| Compound | Case | Functional | Remark | Lower bound on the magnitude of the TS imaginary frequency [cm^-1] |
|---|---|---|---|---|
| α-cristobalite SiO2 cut along the (101) plane and hydroxylated to 4.9 Q³ Si–OH groups per nm² | etch step (*O)3SiH + HF(g) + H2O(g) → (*O)2SiHF + *OH + H2O(g) (HF breaking the Si-O back bond, with H2O as the proton's relay), 1.63 nm² cell | r2SCAN+rVV10 | so low a frequency is only rough | 145 |